Simulation summary

Formula; Space group; Case; Functional; Remark; top zone-centre optical mode [1/cm]
Na2PtF6; Fm-3m; -; vdW-DF2; without LO-TO splitting; 558
YZn2Ge; P4/mmm; -; DFT (r2SCAN); without LO-TO splitting; 223
RbSnP; R3m; -; hybrid DFT (HSE06); without LO-TO splitting; 305
RbMgSbI6; P312; external pressure of 4 GPa; PET-OMAD-S (machine-learned potential); without LO-TO splitting; 257
TiAgB; Cmcm; -2.4% biaxial strain parallel to (100); DFT (r2SCAN); without LO-TO splitting; 925
Ti2GaS; R3m; -; DFT (r2SCAN); without LO-TO splitting; 405
Pb2SnSSe2; P-3m1; -; DFT (PBEsol); without LO-TO splitting; 203
Ba2CaLaSb2; P-4m2; -; HISS; without LO-TO splitting; 172